the reaction CoCp2* + H* → Co(Cp)* + CpH* on Al/Co-terminated CoAl(110) was studied in harmonic transition-state theory on r2SCAN+rVV10//rev-vdW-DF2 (remark: the same calculation in rev-vdW-DF2 missed its lab check on barriers; the energy of spin polarization is rev-vdW-DF2's; may be too high, as its change with spin is borrowed; the path may rise further; a lower path, on which other bonds change too, may exist; only an estimate, as no saddle converged; the slab's lower magnetic state isn't used), where its lg(k_rev/s⁻¹) at 300 °C, site-normalised, unit coverages equals -12.6.